Calculated properties

ordered PtS0.5Te0.5 in R3m, No. 160, two-dimensional (2D) nanosheet, 1 layer; DFT-PBE (remark: doubtful); E_vac − E_F: 4.61 eV